Computed values

We ran r2SCAN on O interstitial near the amorphous SiO2/amorphous InGaZnO4 interface (site in a-InGaZnO4 at 1.1 Å from interface no. 2, bound to 3 In in the +2 state and to 1 Ga plus 2 Zn in the -2 state) (remark: one site in one model; the glass itself may hold the carrier; the defect moves or rebonds away from this site; the same calculation in HSE06 missed its lab check) and found that its +1/0 CTL referenced to the VBM of amorphous InGaZnO4 is 0.28 eV.